Computed values

When SrLa5Te6 (C2/m) is calculated with r²SCAN+rVV10, the average Bader volume per Sr atom is 19.7 Å³, the average Bader volume per La atom is 25.0 Å³ and the average Bader volume per Te atom is 44.1 Å³.
We ran r2SCAN meta-GGA on rhombohedral MgNi4Al3 (R-3m) and found that its bulk modulus K is 153 GPa.